DFT results

TiCu2 intermetallic (space group Cmcm, no. 63); OFR2 (remark: doubtful: it includes the strain energy of another functional's geometry); formation energy: -0.11 eV/atom